[r2SCAN on HSE06 geometries] beta-Si3N4 (P63/m), P on Si's site next to Ti on Si's site, charge 0, spin 1/2, about C1 symmetry, nucleus: Si with 4 N at 1.67 to 1.76 Å, 2.95 Å from the atom with the most spin: net spin on the atom (in its Voronoi cell) = 0.006 electrons